Q: What does LAK on r2SCAN geometries give for an O atom (bonded to 2 In and 1 Zn; 2.83 Å from the defect) at an O vacancy holding one H (charge -1; as H on metal; the missing O was bonded to 2 In, 1 Ga and 1 Zn; nearest metals In at 1.8 Å, Zn at 1.9 Å, Ga at 2.3 Å, In at 2.6 Å and Zn at 3.0 Å) in amorphous InGaZnO4 (remark: such values missed their lab check; a learned potential made the glass; it may ionize in a larger cell; metals trap two of the electrons, and in HSE06 such forms are almost never as stable as charge +1)?
A: The quadrupole coupling C_Q of ¹⁷O is 4.50 MHz.

Q: What does LAK on r2SCAN geometries give for an O atom (bonded to 1 Ga and 3 Zn at 1.93 to 2.04 Å) in non-crystalline Ga-Zn oxide of metal composition Ga:Zn = 1:2 (defect-free quenched configuration #5) (remark: such values missed their lab check; a learned potential made the glass)?
A: The quadrupole coupling C_Q of ¹⁷O is -2.04 MHz.

Task: estimate the r2SCAN with semicore states result for an O atom (bonded to 1 In and 3 Zn at 1.95 to 2.16 Å) in amorphous In-Zn oxide (In:Zn = 1:2) (defect-free, quenched sample 5) (remark: such values missed their lab check; a learned potential made the glass).
Answer: quadrupole coupling C_Q of ¹⁷O 2.86 MHz

Task: estimate the HSE06 on r2SCAN geometries result for an O atom (bonded to 2 In and 1 Ga; 2.20 Å from the defect) at an O vacancy holding one H (charge -1; as H on metal; the missing O was bonded to 1 In and 2 Ga; nearest metals Ga at 2.0 Å, Ga at 2.2 Å, In at 2.3 Å, In at 2.8 Å and In at 3.5 Å) in non-crystalline In-Ga oxide of metal composition In:Ga = 1:1 (remark: such values missed their lab check; a learned potential made the glass; metals trap two of the electrons, and in HSE06 such forms are almost never as stable as charge +1; includes a lasting rearrangement of the glass).
Answer: quadrupole coupling C_Q of ¹⁷O 4.83 MHz

Task: estimate the LAK on r2SCAN geometries result for an O atom (bonded to 3 Ga at 1.83 to 1.95 Å) (the highest in coupling of 3 such) in amorphous In-Ga oxide (In:Ga = 1:5) (defect-free, quenched sample 7) (remark: such values missed their lab check; a learned potential made the glass; the sign means little, as η is near 1).
Answer: quadrupole coupling C_Q of ¹⁷O 5.32 MHz

Task: estimate the HSE06 on r2SCAN geometries result for an O atom (bonded to 2 Ga and 2 Zn; 2.67 Å from the defect) at interstitial H (charge -1; as H on metal; nearest metals Zn at 1.6 Å, Zn at 1.8 Å, Ga at 2.8 Å, Zn at 2.9 Å and Zn at 2.9 Å) in non-crystalline Ga-Zn oxide of metal composition Ga:Zn = 1:1 (remark: such values missed their lab check; a learned potential made the glass; usually not the lowest form at this charge).
Answer: quadrupole coupling C_Q of ¹⁷O 3.41 MHz

Task: estimate the LAK on r2SCAN geometries result for an O atom (bonded to 3 Ga; 2.58 Å from the defect) at interstitial H (charge -1; as H on metal; nearest metals Ga at 1.8 Å, In at 1.9 Å, Ga at 2.8 Å, Ga at 3.0 Å and Zn at 3.2 Å) in amorphous In-Ga-Zn oxide (In:Ga:Zn = 1:4:1) (remark: such values missed their lab check; a learned potential made the glass; usually not the lowest form at this charge).
Answer: quadrupole coupling C_Q of ¹⁷O 5.82 MHz

Q: What does DFT (r2SCAN) give for an O atom (bonded to 2 In, 1 Ga and 1 Zn; 3.06 Å from the defect) at an O vacancy with one H 2.9 Å away (charge -1; as H on metal; the missing O was bonded to 2 In and 2 Ga; the metals nearest to the vacant site are Zn at 0.9 Å, In at 2.2 Å, In at 2.4 Å, Ga at 2.6 Å and Zn at 3.4 Å) in amorphous oxide with a metal composition of In:Ga:Zn = 2:3:1 (remark: such values missed their lab check; a learned potential made the glass; metals trap two of the electrons, and in HSE06 such forms are almost never as stable as charge +1)?
A: The quadrupole coupling C_Q of ¹⁷O is 2.85 MHz and the field-gradient asymmetry η is 0.61.

Task: estimate the DFT (r2SCAN) result for an O atom (bonded to 3 In and 1 Ga; to 2 In and 1 Ga without the defect; 2.96 Å from the defect) at interstitial H (charge -1; as a hydroxyl; nearest metals Ga at 2.6 Å, Ga at 2.6 Å, In at 2.6 Å, Ga at 2.6 Å and In at 2.7 Å) in amorphous oxide with a metal composition of In:Ga:Zn = 3:2:1 (remark: such values missed their lab check; a learned potential made the glass; it may ionize in a larger cell; metals trap two of the electrons, and in HSE06 such forms are almost never as stable as charge +1).
Answer: quadrupole coupling C_Q of ¹⁷O 3.16 MHz and field-gradient asymmetry η 0.48

Q: What does r2SCAN with semicore states give for an O atom (bonded to 2 In and 1 Ga at 1.84 to 2.10 Å) in non-crystalline In-Ga oxide of metal composition In:Ga = 2:1 (defect-free quenched configuration #7) (remark: such values missed their lab check; a learned potential made the glass)?
A: The quadrupole coupling C_Q of ¹⁷O is 5.50 MHz.

Q: What does DFT (r2SCAN) give for an O atom (bonded to 2 Ga and 1 Zn; 3.60 Å from the defect) at an O vacancy holding two H (charge +2; as one H on metal and a hydroxyl; the missing O was bonded to 3 Ga; nearest metals Ga at 1.6 Å, Ga at 2.6 Å, Ga at 3.0 Å, Ga at 3.3 Å and Ga at 3.3 Å) in non-crystalline Ga-Zn oxide of metal composition Ga:Zn = 5:1 (remark: such values missed their lab check; a learned potential made the glass; the sign means little, as η is near 1)?
A: The quadrupole coupling C_Q of ¹⁷O is 4.38 MHz and the field-gradient asymmetry η is 0.97.

Q: What does LAK on r2SCAN geometries give for an O atom (bonded to 1 In and 2 Ga at 1.82 to 2.17 Å) in non-crystalline In-Ga oxide of metal composition In:Ga = 1:2 (defect-free quenched configuration #8) (remark: such values missed their lab check; a learned potential made the glass)?
A: The quadrupole coupling C_Q of ¹⁷O is 5.77 MHz.

Task: estimate the DFT (r2SCAN) result for an O atom (bonded to 3 In and 1 Zn; 3.87 Å from the defect) at an O vacancy (charge +2; the missing O was bonded to 4 In and 1 Zn; nearest metals Zn at 2.3 Å, In at 2.4 Å, In at 2.4 Å, In at 2.5 Å and In at 2.8 Å) in non-crystalline In-Zn oxide of metal composition In:Zn = 2:1 (remark: such values missed their lab check; a learned potential made the glass; includes a lasting rearrangement of the glass).
Answer: quadrupole coupling C_Q of ¹⁷O -1.17 MHz and field-gradient asymmetry η 0.69

Q: What does LAK on r2SCAN geometries give for an O atom (bonded to 2 In and 2 Zn; 3.05 Å from the defect) at an O vacancy (charge +2; the missing O was bonded to 4 Zn; nearest metals Zn at 2.2 Å, Zn at 2.4 Å, Zn at 2.5 Å, Zn at 2.8 Å and Zn at 3.5 Å) in amorphous In-Zn oxide (In:Zn = 1:3) (remark: such values missed their lab check; a learned potential made the glass)?
A: The quadrupole coupling C_Q of ¹⁷O is 2.70 MHz.

Q: What does LAK on r2SCAN geometries give for an O atom (of a hydroxyl; neighbours Ga at 2.08 Å (which has 6 O), In at 2.14 Å (5 O), Ga at 2.16 Å (5 O); H at 0.992 Å; 0.99 Å from the defect) at interstitial H (charge +1; as a hydroxyl; nearest metals In at 2.6 Å, Ga at 2.6 Å, Ga at 2.7 Å, In at 2.9 Å and In at 2.9 Å) in amorphous In-Ga oxide (In:Ga = 3:1) (remark: such values missed their lab check; a learned potential made the glass)?
A: The quadrupole coupling C_Q of ¹⁷O is -5.11 MHz and the field-gradient asymmetry η is 0.39.

Q: What does r2SCAN with semicore states give for an O atom (bonded to 4 Zn at 1.94 to 2.02 Å) in non-crystalline Ga-Zn oxide of metal composition Ga:Zn = 1:5 (defect-free quenched configuration #3) (remark: such values missed their lab check; a learned potential made the glass)?
A: The quadrupole coupling C_Q of ¹⁷O is -1.29 MHz.

Task: estimate the DFT (r2SCAN) result for an O atom (bonded to 3 In; 3.60 Å from the defect) at an O vacancy holding two H (charge +2; as one H on metal and a hydroxyl; the missing O was bonded to 1 Ga and 3 Zn; nearest metals Zn at 1.9 Å, Zn at 2.0 Å, Zn at 2.3 Å, Ga at 3.1 Å and Zn at 3.4 Å) in amorphous In-Ga-Zn oxide (In:Ga:Zn = 2:1:3) (remark: such values missed their lab check; a learned potential made the glass).
Answer: quadrupole coupling C_Q of ¹⁷O 4.71 MHz and field-gradient asymmetry η 0.47

Q: What does DFT (r2SCAN) give for an O atom (bonded to 2 Ga and 1 Zn; 3.34 Å from the defect) at an O vacancy (charge 0; the missing O was bonded to 2 In and 1 Ga; nearest metals Zn at 1.5 Å, Ga at 1.8 Å, In at 2.2 Å, In at 2.4 Å and In at 3.7 Å) in amorphous oxide with a metal composition of In:Ga:Zn = 1:2:1 (remark: such values missed their lab check; a learned potential made the glass)?
A: The quadrupole coupling C_Q of ¹⁷O is 4.95 MHz and the field-gradient asymmetry η is 0.44.

Task: estimate the DFT (r2SCAN) result for an O atom (bonded to 2 In and 1 Zn; 3.02 Å from the defect) at an O vacancy holding two H (charge +2; as one H on metal and a hydroxyl; the missing O was bonded to 2 In, 1 Ga and 1 Zn; nearest metals In at 2.2 Å, Zn at 2.2 Å, In at 2.3 Å, Ga at 2.3 Å and In at 3.4 Å) in amorphous In-Ga-Zn oxide (In:Ga:Zn = 5:1:3) (remark: such values missed their lab check; a learned potential made the glass).
Answer: quadrupole coupling C_Q of ¹⁷O 4.94 MHz and field-gradient asymmetry η 0.59

Q: What does r2SCAN with semicore states give for an O atom (bonded to 3 In and 1 Zn at 2.10 to 2.18 Å) in non-crystalline In-Zn oxide of metal composition In:Zn = 5:1 (defect-free quenched configuration #7) (remark: such values missed their lab check; a learned potential made the glass)?
A: The quadrupole coupling C_Q of ¹⁷O is -2.31 MHz.

Task: estimate the DFT (r2SCAN) result for an O atom (bonded to 2 In and 2 Zn; 3.18 Å from the defect) at interstitial H (charge -1; as a hydroxyl; nearest metals Zn at 2.5 Å, Ga at 2.7 Å, In at 2.7 Å, Zn at 2.7 Å and In at 2.9 Å) in amorphous oxide with a metal composition of In:Ga:Zn = 3:1:1 (remark: such values missed their lab check; a learned potential made the glass; it may ionize in a larger cell; metals trap two of the electrons, and in HSE06 such forms are almost never as stable as charge +1; the sign means little, as η is near 1).
Answer: quadrupole coupling C_Q of ¹⁷O 1.40 MHz and field-gradient asymmetry η 0.95

Q: What does LAK on r2SCAN geometries give for an O atom (bonded to 2 Ga and 1 Zn at 1.84 to 1.96 Å) in non-crystalline Ga-Zn oxide of metal composition Ga:Zn = 2:1 (defect-free quenched configuration #7) (remark: such values missed their lab check; a learned potential made the glass; the sign means little, as η is near 1)?
A: The quadrupole coupling C_Q of ¹⁷O is 2.84 MHz.

Task: estimate the HSE06 on r2SCAN geometries result for an O atom (bonded to 1 Ga and 3 Zn; 2.78 Å from the defect) at interstitial H (charge -1; as a hydroxyl; nearest metals Zn at 2.5 Å, Zn at 2.7 Å, Zn at 2.8 Å, Zn at 2.8 Å and Ga at 3.0 Å) in amorphous oxide with a metal composition of In:Ga:Zn = 1:1:4 (remark: such values missed their lab check; a learned potential made the glass; metals trap two of the electrons, and in HSE06 such forms are almost never as stable as charge +1).
Answer: quadrupole coupling C_Q of ¹⁷O 3.55 MHz

Q: What does LAK on r2SCAN geometries give for an O atom (of a hydroxyl; neighbours Zn at 2.02 Å (which has 4 O), In at 2.31 Å (6 O), In at 2.33 Å (6 O); H at 0.968 Å; 0.97 Å from the defect) at an O vacancy holding two H (charge +2; as one H on metal and a hydroxyl; the missing O was bonded to 2 Ga and 1 Zn; nearest metals Ga at 1.8 Å, Zn at 1.9 Å, Ga at 2.8 Å, Ga at 3.2 Å and In at 3.5 Å) in amorphous oxide with a metal composition of In:Ga:Zn = 10:1:1 (remark: such values missed their lab check; a learned potential made the glass)?
A: The quadrupole coupling C_Q of ¹⁷O is -6.96 MHz and the field-gradient asymmetry η is 0.12.